Fe4Ir4Mn4Al3Ga in P-43m | HSE06 (remark: doubtful) | ΔE_mix vs. F4̄3m FeIrMnGa and F4̄3m FeIrMnAl -4.668 meV atom⁻¹
LaCo₂Zn₅ in Immm, No. 71, (010) surface, 7.2 Å slab | r2SCAN+rVV10 | vacuum work function 4.14 eV
Pd₁₅AuIn₄ in P4/mmm, No. 123, neutral gold-on-palladium antisite (site 1 of 6), 40-atom supercell, elemental reference states | PBEsol (remark: doubtful) | E_form -0.14 eV
La2PdAl6, (10-10) film, about 10 Å thick (on the ordered crystal's own axes) | vdW-DF-cx | electronic density of states near the Fermi level (within about 0.2 eV) 0.500 states/eV per atom
Ag₇Cu in Fm3̄m, No. 225, neutral nitrogen in an interstitial position, supercell of 32 atoms | PBEsol | electronic density of states near the Fermi level (within about 0.4 eV) 0.316 states/eV per atom
MoNi₂ in I4/mmm, No. 139, (001) surface, 10.7 Å slab | r2SCAN+rVV10 | electronic density of states near the Fermi level (within about 0.2 eV) 0.997 states/eV per atom
MnFe2Ni3 in P4/mmm, (101) surface, 9.5 Å film | PET-OMat-S (machine-learned potential) | surface energy γ 2.37 J m⁻²
SrGeSe3 in C2/m, (001) surface, 18.8 Å film | HSE06 | calculated E_g 2.24 eV
Sr4Mg3 in I4/mmm, (110) surface, 8.6 Å film | HSE06 (remark: doubtful: it includes the strain energy of another functional's geometry) | surface energy γ 0.40 J m⁻²
SnSe₅ in C2/m, No. 12, freestanding sheet, 1-layer slab | TASK | VBM depth below vacuum 5.98 eV
Ti₂Sn₃S₄Se₆ in Cm, No. 8 | r2SCAN+D3(BJ) | a 22.41 angstrom | unit cell dimension b 3.661 angstrom | c-axis lattice parameter 8.876 angstrom | volumetric mass density 4.961 g/cm^3 | average nearest-neighbor distance 2.543 angstrom | conventional unit-cell parameter β 104.3 °
ordered Mg₀.₂₅Zn₀.₅Hg₀.₂₅Se₀.₅Te₀.₅ in Pm, No. 6 | MACE-MPA-0 (machine-learned potential) | transverse wave speed c_T in a polycrystalline solid 1.780 km/s | Θ_D (elastic) 192.1 K
1T'-TaTe₂ in C2/m, No. 12 | rVV10 | electronic density of states near the Fermi level (within about 0.4 eV) 0.420 states/eV per atom
HfZrV₂C₃N in P2/m, No. 10 | PBEsol | enthalpy of formation -0.93 eV atom⁻¹
Y₇LuAsP₃Te₄ in C2/m, No. 12, distant pair | PET-OMat-S (machine-learned potential) (remark: doubtful: the cell, or its vacuum, may be too small for this result) | pair interaction energy (negative = attractive) 0.015 eV
MnF₂ in Pbcn, No. 60, neutral manganese vacancy, 24-atom host supercell, F-rich regime | HSE06 | E_form -3.65 eV
Ga₆AlAs₆Sb in R3m, No. 160, neutral gallium interstitial, 42-atom supercell, elemental reference states | r2SCAN (remark: doubtful: it includes the strain energy of another functional's geometry) | E_form 2.80 eV
Ag₂SbTe₂Se in Cmc2₁, No. 36 | r2SCAN-L | electronic density of states near the Fermi level (within about 0.4 eV) 0.677 states/eV per atom
ScInGaN3 in Cc, neutral In vacancy, 36-atom cell, from the pure elements | OFR2 (remark: doubtful: it includes the strain energy of another functional's geometry) | E_form 6.11 eV
GeAsSe, arsenic-site tellurium in a sheet, 1 out of 12 | r2SCAN | a 3.892 angstrom | unit cell dimension b 6.877 angstrom | distance between the outermost atomic planes 3.478 angstrom | mean dopant–neighbour distance over the 3 closest atoms 2.702 angstrom | per-atom area change ΔA/A_0 0.277 %
ordered PbS₀.₂Te₀.₈ in R3̄m, No. 166, (112̄0) surface, 6.7 Å slab | HSE06 | calculated E_g 0.37 eV
Sc₂S₃ in Fddd, No. 70, (100) surface, 3.7 Å slab | r2SCAN | CBM depth below vacuum 4.15 eV
double perovskite Sr₂GdRuO₆, neutral ruthenium vacancy, 40-atom supercell, elemental reference states | r2SCAN (remark: not the ground state; doubtful: it includes the strain energy of another functional's geometry) | E_form 10.20 eV
AgNiTe₂ in R3̄m, No. 166, neutral tellurium vacancy, supercell of 28 atoms | r2SCAN+rVV10 | electronic density of states near the Fermi level (within about 0.4 eV) 0.516 states/eV per atom